Calculated properties

- aqueous species Ge(C₆H₅O)(OH)₅²⁻, octahedral, singlet, ligand bound by 1 phenolic O; ligand, in any protonation state: phenolate: ωB97M-V/SMD//B3LYP-D4 with no outer waters IAO charge on Ge 1.63 e, intrinsic atomic orbital charge on the phenolate ligand -0.67 e, IAO charge per coordinated OH group (avg.) -0.59 e, intrinsic atomic orbital (IAO) charge of the most positive hydrogen 0.372 e